WMoS2Te2 [Pm], sheet, 2 layers | r2SCAN+D3(BJ) | absorptance of the freestanding film at 589 nm 18.48 % | absorptance of the freestanding film at 193 nm 23.87 %
NaCuZr2F11 [P-1, #2], neutral native zirconium interstitial (Zr(i)), 30 atoms/cell | r²SCAN | largest displacement of a host atom 3.067 Å